DFT results

LDA run on ordered Hf₀.₅Zr₀.₅O₂ (P2₁/c), (001) facet, film thickness 5.4 Å (remark: doubtful: it includes the strain energy of another functional's geometry) finished: surface energy = 1.52 J/m^2
LDA run on Ag1 In4 Ni1 (I422) (remark: doubtful: it includes the strain energy of another functional's geometry) finished: mixing energy relative to AgIn₂ and NiIn₂ in the I4/mcm structure = 55.04 meV/atom